Relaxed structures from a DFT study of CoSi (P213); B20 structure, in shear on (001) along [110]

They can include metastable forms, forms that only their symmetry keeps from distorting, and reference structures, such as a clean host or a free molecule. Many lattices were held, and may come from another functional.

The crystal (4 Co and 4 Si atoms), relaxed in r2SCAN with its shear strain held at 1.4% and its other strains free:
8
Lattice="3.0978 -3.0973 0 3.0975 3.0973 0 0.0613 0 4.3812" pbc="T T T"
Co 0.911 -0.002 0.639
Si 3.108 0.967 0.687
Si 2.541 -1.547 1.505
Co 4.667 -0.643 1.555
Co 3.782 1.546 2.829
Si 1.59 0.579 2.874
Co 3.148 -0.901 3.739
Si 5.28 0.001 3.697

The crystal (4 Co and 4 Si atoms), relaxed in r2SCAN with its shear strain held at 3.5% and its other strains free:
8
Lattice="3.099 -3.0965 0 3.0976 3.0965 0 0.1533 0.0001 4.384" pbc="T T T"
Co 0.924 -0.005 0.641
Si 3.126 0.965 0.691
Si 2.576 -1.545 1.504
Co 4.698 -0.64 1.56
Co 3.84 1.543 2.83
Si 1.651 0.577 2.873
Co 3.224 -0.897 3.737
Si 5.361 0.003 3.7

The crystal (4 Co and 4 Si atoms), relaxed in r2SCAN with its shear strain held at 7% and its other strains free:
8
Lattice="3.1025 -3.093 0 3.0973 3.093 0 0.3066 0.0009 4.3945" pbc="T T T"
Co 0.946 -0.01 0.646
Si 3.157 0.96 0.699
Si 2.636 -1.539 1.503
Co 4.753 -0.634 1.569
Co 3.936 1.536 2.838
Si 1.751 0.574 2.878
Co 3.35 -0.891 3.737
Si 5.497 0.006 3.708

The crystal (4 Co and 4 Si atoms), relaxed in r2SCAN with its shear strain held at 10.5% and its other strains free:
8
Lattice="3.1082 -3.0874 0 3.0967 3.0874 0 0.4599 0.002 4.4117" pbc="T T T"
Co 0.97 -0.014 0.653
Si 3.192 0.954 0.709
Si 2.697 -1.531 1.502
Co 4.811 -0.627 1.58
Si 1.849 0.573 2.889
Co 4.033 1.53 2.852
Co 3.475 -0.884 3.741
Si 5.632 0.009 3.72

The crystal (4 Co and 4 Si atoms), relaxed in r2SCAN with its shear strain held at 14% and its other strains free:
8
Lattice="3.1167 -3.079 0 3.0973 3.079 0 0.6133 0.0055 4.4362" pbc="T T T"
Co 0.998 -0.017 0.664
Si 3.231 0.947 0.72
Si 2.759 -1.522 1.501
Co 4.871 -0.619 1.591
Si 1.948 0.573 2.907
Co 4.133 1.524 2.874
Si 5.768 0.013 3.737
Co 3.6 -0.877 3.751

The crystal (4 Co and 4 Si atoms), relaxed in r2SCAN with its shear strain held at 17.5% and its other strains free:
8
Lattice="3.1271 -3.0711 0 3.0954 3.0711 0 0.7666 0.0109 4.4665" pbc="T T T"
Co 1.029 -0.019 0.678
Si 3.269 0.941 0.731
Si 2.819 -1.51 1.498
Co 4.93 -0.61 1.603
Si 2.049 0.575 2.932
Co 4.234 1.519 2.901
Co 3.724 -0.869 3.765
Si 5.901 0.017 3.757

The crystal (4 Co and 4 Si atoms), relaxed in r2SCAN with its shear strain held at 21% and its other strains free:
8
Lattice="3.1378 -3.0624 0 3.0906 3.0624 0 0.9199 0.0183 4.5058" pbc="T T T"
Co 1.066 -0.021 0.699
Si 3.303 0.936 0.744
Si 2.876 -1.498 1.491
Co 4.984 -0.6 1.615
Co 4.338 1.516 2.939
Si 2.152 0.581 2.967
Co 3.845 -0.861 3.787
Si 6.029 0.019 3.781

The crystal (4 Co and 4 Si atoms), relaxed in r2SCAN with its shear strain held at 24.5% and its other strains free:
8
Lattice="3.1484 -3.0534 0 3.0805 3.0534 0 1.0732 0.0232 4.5559" pbc="T T T"
Co 1.108 -0.023 0.728
Si 3.334 0.931 0.758
Si 2.923 -1.486 1.478
Co 5.03 -0.591 1.629
Si 2.258 0.587 3.013
Co 4.444 1.512 2.991
Co 3.962 -0.856 3.816
Si 6.15 0.018 3.81

The crystal (4 Co and 4 Si atoms), relaxed in r2SCAN with its shear strain held at 25.38% and its other strains free:
8
Lattice="3.1505 -3.0504 0 3.0773 3.0504 0 1.1118 0.0246 4.5705" pbc="T T T"
Co 1.121 -0.025 0.739
Si 3.341 0.93 0.762
Si 2.935 -1.484 1.474
Co 5.039 -0.587 1.634
Si 2.284 0.589 3.026
Co 4.471 1.511 3.005
Co 3.988 -0.854 3.824
Si 6.179 0.018 3.819

The crystal (4 Co and 4 Si atoms), relaxed in r2SCAN with its shear strain held at 25.81% and its other strains free:
8
Lattice="3.1516 -3.0499 0 3.0743 3.0499 0 1.1306 0.0259 4.5775" pbc="T T T"
Co 1.129 -0.026 0.747
Si 3.344 0.93 0.763
Si 2.94 -1.482 1.471
Co 5.044 -0.586 1.637
Si 2.296 0.591 3.032
Co 4.482 1.511 3.012
Co 3.999 -0.852 3.826
Si 6.192 0.018 3.823

The crystal (4 Co and 4 Si atoms), relaxed in r2SCAN with its shear strain held at 24.94% and its other strains free:
8
Lattice="3.1492 -3.0516 0 3.0788 3.0516 0 1.0925 0.0239 4.5635" pbc="T T T"
Co 1.115 -0.025 0.734
Si 3.338 0.931 0.76
Si 2.929 -1.485 1.476
Co 5.034 -0.589 1.632
Si 2.271 0.588 3.019
Co 4.457 1.511 2.998
Co 3.974 -0.855 3.82
Si 6.164 0.018 3.815

The crystal (4 Co and 4 Si atoms), relaxed in PBEsol with its shear strain held at 1.4% and its other strains free:
8
Lattice="3.103 -3.1025 0 3.1027 3.1025 0 0.0614 0 4.3886" pbc="T T T"
Co 0.913 -0.002 0.64
Si 3.113 0.971 0.689
Si 2.547 -1.55 1.506
Co 4.675 -0.645 1.558
Co 3.788 1.549 2.833
Si 1.592 0.578 2.881
Co 3.153 -0.902 3.746
Si 5.287 0.001 3.702

The crystal (4 Co and 4 Si atoms), relaxed in PBEsol with its shear strain held at 3.5% and its other strains free:
8
Lattice="3.1041 -3.1016 0 3.1025 3.1016 0 0.1536 0.0001 4.3911" pbc="T T T"
Co 0.925 -0.005 0.642
Si 3.13 0.969 0.692
Si 2.583 -1.548 1.505
Co 4.706 -0.641 1.563
Co 3.846 1.545 2.835
Si 1.653 0.577 2.881
Co 3.229 -0.899 3.743
Si 5.368 0.002 3.704

The crystal (4 Co and 4 Si atoms), relaxed in PBEsol with its shear strain held at 7% and its other strains free:
8
Lattice="3.1082 -3.0981 0 3.1022 3.0981 0 0.3071 0.0007 4.4018" pbc="T T T"
Co 0.948 -0.01 0.647
Si 3.161 0.965 0.699
Si 2.643 -1.543 1.504
Co 4.762 -0.635 1.573
Co 3.944 1.539 2.842
Si 1.753 0.574 2.886
Co 3.356 -0.892 3.743
Si 5.504 0.005 3.713

The crystal (4 Co and 4 Si atoms), relaxed in PBEsol with its shear strain held at 10.5% and its other strains free:
8
Lattice="3.115 -3.0923 0 3.1004 3.0923 0 0.4607 0.0029 4.4194" pbc="T T T"
Co 0.972 -0.015 0.654
Si 3.194 0.96 0.708
Si 2.705 -1.535 1.503
Co 4.82 -0.628 1.584
Si 1.852 0.574 2.898
Co 4.041 1.533 2.856
Co 3.481 -0.884 3.748
Si 5.639 0.007 3.726

The crystal (4 Co and 4 Si atoms), relaxed in PBEsol with its shear strain held at 14% and its other strains free:
8
Lattice="3.1235 -3.0846 0 3.0993 3.0846 0 0.6143 0.0068 4.4433" pbc="T T T"
Co 1 -0.018 0.665
Si 3.23 0.954 0.718
Si 2.767 -1.526 1.501
Co 4.88 -0.62 1.596
Si 1.952 0.575 2.917
Co 4.139 1.527 2.876
Si 5.774 0.01 3.743
Co 3.606 -0.876 3.757

The crystal (4 Co and 4 Si atoms), relaxed in PBEsol with its shear strain held at 17.5% and its other strains free:
8
Lattice="3.1346 -3.0752 0 3.0966 3.0752 0 0.7678 0.0141 4.4742" pbc="T T T"
Co 1.032 -0.02 0.679
Si 3.266 0.948 0.729
Si 2.829 -1.514 1.498
Co 4.94 -0.609 1.607
Si 2.052 0.58 2.944
Co 4.241 1.523 2.905
Co 3.73 -0.867 3.772
Si 5.907 0.015 3.763

The crystal (4 Co and 4 Si atoms), relaxed in PBEsol with its shear strain held at 21% and its other strains free:
8
Lattice="3.1465 -3.0657 0 3.0922 3.0657 0 0.9214 0.0242 4.5119" pbc="T T T"
Co 1.07 -0.022 0.699
Si 3.3 0.943 0.741
Si 2.888 -1.5 1.491
Co 4.996 -0.598 1.619
Co 4.345 1.522 2.941
Si 2.155 0.588 2.978
Co 3.851 -0.856 3.791
Si 6.036 0.02 3.787

The crystal (4 Co and 4 Si atoms), relaxed in PBEsol with its shear strain held at 24.5% and its other strains free:
8
Lattice="3.1535 -3.0582 0 3.0769 3.0582 0 1.0749 0.0467 4.5623" pbc="T T T"
Co 1.127 -0.022 0.749
Si 3.328 0.945 0.75
Si 2.937 -1.482 1.474
Co 5.041 -0.578 1.637
Si 2.251 0.605 3.025
Co 4.443 1.528 2.989
Co 3.949 -0.837 3.812
Si 6.144 0.028 3.813

The crystal (4 Co and 4 Si atoms), relaxed in PBEsol with its shear strain held at 23.63% and its other strains free:
8
Lattice="3.1541 -3.0599 0 3.0847 3.0599 0 1.0368 0.0352 4.547" pbc="T T T"
Co 1.106 -0.024 0.726
Si 3.322 0.942 0.749
Si 2.927 -1.49 1.481
Co 5.033 -0.587 1.63
Si 2.232 0.597 3.011
Co 4.423 1.523 2.976
Co 3.935 -0.846 3.808
Si 6.125 0.024 3.807

The crystal (4 Co and 4 Si atoms), relaxed in PBEsol with its shear strain held at 24.07% and its other strains free:
8
Lattice="3.1547 -3.0581 0 3.0818 3.0581 0 1.0561 0.0385 4.5535" pbc="T T T"
Co 1.114 -0.023 0.734
Si 3.325 0.943 0.75
Si 2.933 -1.486 1.479
Co 5.038 -0.584 1.632
Si 2.243 0.599 3.017
Co 4.435 1.524 2.983
Co 3.945 -0.843 3.81
Si 6.137 0.025 3.81

The crystal (4 Co and 4 Si atoms), relaxed in PBEsol with its shear strain held at 22.75% and its other strains free:
8
Lattice="3.1511 -3.0627 0 3.0859 3.0627 0 0.9982 0.0365 4.5326" pbc="T T T"
Co 1.101 -0.02 0.725
Si 3.316 0.945 0.745
Si 2.915 -1.49 1.484
Co 5.022 -0.587 1.625
Si 2.201 0.596 2.997
Co 4.394 1.525 2.962
Co 3.901 -0.847 3.797
Si 6.091 0.024 3.796

The crystal (4 Co and 4 Si atoms), relaxed in RPBE with its shear strain held at 1.4% and its other strains free:
8
Lattice="3.1509 -3.1503 0 3.1505 3.1503 0 0.0624 0 4.4562" pbc="T T T"
Co 0.922 -0.002 0.647
Si 3.161 0.986 0.7
Si 2.586 -1.574 1.529
Co 4.747 -0.659 1.585
Si 1.617 0.587 2.925
Co 3.851 1.573 2.874
Co 3.202 -0.911 3.807
Si 5.368 0.001 3.759

The crystal (4 Co and 4 Si atoms), relaxed in RPBE with its shear strain held at 3.5% and its other strains free:
8
Lattice="3.152 -3.1493 0 3.1505 3.1493 0 0.1559 0.0001 4.4594" pbc="T T T"
Co 0.934 -0.005 0.648
Si 3.179 0.984 0.704
Si 2.622 -1.572 1.528
Co 4.779 -0.656 1.59
Si 1.679 0.585 2.925
Co 3.91 1.57 2.876
Co 3.28 -0.908 3.805
Si 5.451 0.003 3.762

The crystal (4 Co and 4 Si atoms), relaxed in RPBE with its shear strain held at 7% and its other strains free:
8
Lattice="3.156 -3.1454 0 3.15 3.1454 0 0.3119 0.0009 4.471" pbc="T T T"
Co 0.957 -0.009 0.653
Si 3.21 0.979 0.711
Si 2.683 -1.566 1.527
Co 4.835 -0.65 1.599
Si 1.781 0.583 2.931
Co 4.008 1.564 2.885
Co 3.409 -0.903 3.807
Si 5.588 0.006 3.771

The crystal (4 Co and 4 Si atoms), relaxed in RPBE with its shear strain held at 10.5% and its other strains free:
8
Lattice="3.1622 -3.1389 0 3.1493 3.1389 0 0.4678 0.0028 4.49" pbc="T T T"
Co 0.982 -0.014 0.661
Si 3.245 0.973 0.721
Si 2.745 -1.558 1.527
Co 4.893 -0.643 1.609
Si 1.882 0.582 2.944
Co 4.107 1.558 2.9
Co 3.537 -0.896 3.813
Si 5.726 0.009 3.784

The crystal (4 Co and 4 Si atoms), relaxed in RPBE with its shear strain held at 14% and its other strains free:
8
Lattice="3.1704 -3.1307 0 3.1487 3.1307 0 0.6238 0.0065 4.516" pbc="T T T"
Co 1.01 -0.018 0.671
Si 3.281 0.966 0.732
Si 2.807 -1.548 1.525
Co 4.953 -0.635 1.621
Co 4.208 1.553 2.923
Si 1.984 0.584 2.965
Co 3.665 -0.888 3.825
Si 5.863 0.013 3.803

The crystal (4 Co and 4 Si atoms), relaxed in RPBE with its shear strain held at 17.5% and its other strains free:
8
Lattice="3.1798 -3.1206 0 3.147 3.1206 0 0.7797 0.0129 4.5501" pbc="T T T"
Co 1.041 -0.021 0.685
Si 3.317 0.958 0.745
Si 2.867 -1.536 1.522
Co 5.011 -0.625 1.633
Si 2.088 0.588 2.994
Co 4.312 1.549 2.954
Co 3.792 -0.879 3.843
Si 5.998 0.018 3.826

The crystal (4 Co and 4 Si atoms), relaxed in RPBE with its shear strain held at 21% and its other strains free:
8
Lattice="3.1897 -3.1095 0 3.1427 3.1095 0 0.9356 0.0208 4.5941" pbc="T T T"
Co 1.078 -0.025 0.706
Si 3.351 0.951 0.759
Si 2.922 -1.523 1.515
Co 5.064 -0.615 1.645
Si 2.194 0.595 3.034
Co 4.418 1.547 2.996
Co 3.917 -0.87 3.869
Si 6.128 0.023 3.853

The crystal (4 Co and 4 Si atoms), relaxed in RPBE with its shear strain held at 25.38% and its other strains free:
8
Lattice="3.2015 -3.0971 0 3.1307 3.0971 0 1.1308 0.0315 4.6636" pbc="T T T"
Co 1.135 -0.032 0.749
Si 3.387 0.944 0.777
Si 2.981 -1.509 1.497
Co 5.121 -0.599 1.665
Si 2.329 0.607 3.097
Co 4.554 1.545 3.066
Co 4.063 -0.858 3.908
Si 6.282 0.028 3.896

The crystal (4 Co and 4 Si atoms), relaxed in RPBE with its shear strain held at 24.5% and its other strains free:
8
Lattice="3.1992 -3.1006 0 3.1328 3.1006 0 1.0916 0.0442 4.6439" pbc="T T T"
Co 1.135 -0.022 0.75
Si 3.386 0.951 0.77
Si 2.977 -1.503 1.504
Co 5.117 -0.594 1.66
Co 4.519 1.552 3.043
Si 2.291 0.611 3.077
Co 4.025 -0.852 3.889
Si 6.245 0.034 3.881

The crystal (4 Co and 4 Si atoms), relaxed in RPBE with its shear strain held at 25.81% and its other strains free:
8
Lattice="3.2025 -3.0952 0 3.1291 3.0952 0 1.15 0.0221 4.6744" pbc="T T T"
Co 1.135 -0.04 0.749
Si 3.387 0.939 0.78
Si 2.982 -1.513 1.493
Co 5.121 -0.602 1.669
Si 2.348 0.603 3.108
Co 4.571 1.54 3.078
Co 4.082 -0.861 3.918
Si 6.3 0.023 3.904

The crystal (4 Co and 4 Si atoms), relaxed in RPBE with its shear strain held at 24.94% and its other strains free:
8
Lattice="3.1998 -3.0998 0 3.1311 3.0998 0 1.1112 0.0515 4.65" pbc="T T T"
Co 1.145 -0.019 0.759
Si 3.391 0.953 0.771
Si 2.985 -1.499 1.503
Co 5.125 -0.589 1.662
Co 4.53 1.555 3.049
Si 2.301 0.615 3.082
Co 4.035 -0.848 3.89
Si 6.257 0.037 3.884
